First-principles data

HSE06 on r2SCAN geometries run on low-density amorphous InGaZnO4 (5.24 g/cm³), O atom (bonded to 2 In, 1 Ga and 1 Zn; 2.93 Å from the defect) at interstitial H (charge -1; as H on metal; nearest metals Ga at 1.6 Å, Zn at 1.8 Å, Ga at 3.0 Å, Zn at 3.2 Å and Ga at 3.3 Å) (remark: such values missed their lab check; a learned potential made the glass; usually not the lowest form at this charge) finished: quadrupole coupling C_Q of ¹⁷O = -3.19 MHz